DFT results

We ran SevenNet-l3i5 (machine-learned potential) on orthorhombic Sc3GeTe2 in Fddd (remark: without LO-TO splitting) and found that its ω_max(Γ) is 212 cm^-1.
When tetragonal Li4Sr4BiSb3 in I4mm is calculated with r²SCAN, the bulk modulus is 35 GPa.
We ran r²SCAN on triclinic ordered Sc2Te1.75Se1.25 in P1 and found that its ΔEf is -1.65 eV atom⁻¹.
When orthorhombic MnNi5 in Cmmm is calculated with PBEsol, the ΔEf is -0.05 eV atom⁻¹.